Simulation summary

Calculations on Fe13Ge3 [Amm2] with r2SCAN+SOC yield a magnetic anisotropy energy density of 0.25 MJ/m³, a magnetocrystalline energy of 0.024 meV per magnetic atom, a μ₀H_K of 0.31 T, a magnetic hardness parameter √(K/(μ₀M_s²)) of 0.28 and a theoretical maximum energy product of 425 kJ/m³.

Calculations on FePd6Au2 [C2/m] with r2SCAN+SOC yield a magnetic anisotropy energy density of 0.13 MJ/m³ and a magnetocrystalline energy of 0.11 meV per magnetic atom.

With r2SCAN+SOC, we obtain for Ti5Fe4Al [P4/mmm] a magnetic anisotropy energy density of 0.15 MJ/m³ and a magnetocrystalline energy of 0.033 meV per magnetic atom.

With r2SCAN+SOC, we obtain for Cs3MnH5 [I4/mcm] a magnetic anisotropy energy density of 0.027 MJ/m³ and a magnetocrystalline energy of 0.037 meV per magnetic atom.

In the lab, Ni0.4Fe0.6 (alloy, Fm-3m) shows a magnetic anisotropy constant of 0.001 MJ/m³ (single crystal, 298 K, nominal composition). With r2SCAN+SOC, we obtain for Fe3Ni2 [P4/mmm] a magnetic anisotropy energy density of 0.098 MJ/m³, a magnetocrystalline energy of 0.0070 meV per magnetic atom, a μ₀H_K of 0.12 T, a magnetic hardness parameter √(K/(μ₀M_s²)) of 0.18 and a theoretical maximum energy product of 185 kJ/m³.

With r2SCAN+SOC, we obtain for VOF [Pmn21] a magnetic anisotropy energy density of 0.13 MJ/m³ and a magnetocrystalline energy of 0.027 meV per magnetic atom.

In the lab, FeO2H (α (goethite), Pnma) shows a magnetic anisotropy constant of 0.06 MJ/m³. With r2SCAN+SOC, we obtain for lepidocrocite (FeO2H) [Cmcm] a magnetic anisotropy energy density of 0.62 MJ/m³ and a magnetocrystalline energy of 0.14 meV per magnetic atom.

Calculations on Ba3SrFe2O9 [P-3m1] with r2SCAN+SOC yield a magnetic anisotropy energy density of -0.0049 MJ/m³ and a magnetocrystalline energy of -0.0032 meV per magnetic atom.

Calculations on Fe2AlSi [P4/mmm] with r2SCAN+SOC yield a magnetic anisotropy energy density of -0.013 MJ/m³ and a magnetocrystalline energy of -0.0017 meV per magnetic atom.

Calculations on Hf3Mn2Co7 [R-3m] with r2SCAN+SOC yield a magnetic anisotropy energy density of 0.11 MJ/m³ and a magnetocrystalline energy of 0.012 meV per magnetic atom.

With r2SCAN+SOC, we obtain for SrCrTeO6 [P-31c] a magnetic anisotropy energy density of 0.016 MJ/m³ and a magnetocrystalline energy of 0.012 meV per magnetic atom.

Calculations on Cr2FeIr [Immm] with r2SCAN+SOC yield a magnetic anisotropy energy density of 4.43 MJ/m³ and a magnetocrystalline energy of 0.49 meV per magnetic atom.

With r2SCAN+SOC, we obtain for Na2MnSe3 [C2/m] a magnetic anisotropy energy density of 0.12 MJ/m³ and a magnetocrystalline energy of 0.095 meV per magnetic atom.

With r2SCAN+SOC, we obtain for K3YIr2O9 [P63/mmc] a magnetic anisotropy energy density of -3.44 MJ/m³ and a magnetocrystalline energy of -2.4 meV per magnetic atom.

Calculations on VCo5 [Cmmm] with r2SCAN+SOC yield a magnetic anisotropy energy density of 0.20 MJ/m³, a magnetocrystalline energy of 0.014 meV per magnetic atom, a μ₀H_K of 0.44 T, a magnetic hardness parameter √(K/(μ₀M_s²)) of 0.44 and a theoretical maximum energy product of 241 kJ/m³.

With r2SCAN+SOC, we obtain for Fe3Pd3Pt2 [Cmmm] a magnetic anisotropy energy density of 0.84 MJ/m³, a magnetocrystalline energy of 0.20 meV per magnetic atom, a μ₀H_K of 1.7 T, a magnetic hardness parameter √(K/(μ₀M_s²)) of 0.85 and a theoretical maximum energy product of 292 kJ/m³.

Calculations on Cr3Al [Pm-3n] with r2SCAN+SOC yield a magnetic anisotropy energy density of 0.42 MJ/m³ and a magnetocrystalline energy of 0.051 meV per magnetic atom.

With r2SCAN+SOC, we obtain for CrAlGe [F222] a magnetic anisotropy energy density of 0.014 MJ/m³ and a magnetocrystalline energy of 0.0038 meV per magnetic atom.

Calculations on CrSiTe3 [R-3] with r2SCAN+SOC yield a magnetic anisotropy energy density of 0.21 MJ/m³, a magnetocrystalline energy of 0.19 meV per magnetic atom, a μ₀H_K of 2.1 T, a magnetic hardness parameter √(K/(μ₀M_s²)) of 2.07 and a theoretical maximum energy product of 12 kJ/m³.

With r2SCAN+SOC, we obtain for MoFeAl [I4mm] a magnetic anisotropy energy density of 0.24 MJ/m³ and a magnetocrystalline energy of 0.060 meV per magnetic atom.

Calculations on LaCoNi [P-6m2] with r2SCAN+SOC yield a magnetic anisotropy energy density of 0.42 MJ/m³ and a magnetocrystalline energy of 0.15 meV per magnetic atom.

With r2SCAN+SOC, we obtain for Fe7Co [Immm] a magnetic anisotropy energy density of 0.037 MJ/m³ and a magnetocrystalline energy of 0.0027 meV per magnetic atom.

With r2SCAN+SOC, we obtain for V5NiPt4 [P4/mmm] a magnetic anisotropy energy density of -1.13 MJ/m³ and a magnetocrystalline energy of -0.20 meV per magnetic atom.

With r2SCAN+SOC, we obtain for Fe2Ni9Al [P4/mmm] a magnetic anisotropy energy density of -0.13 MJ/m³ and a magnetocrystalline energy of -0.011 meV per magnetic atom.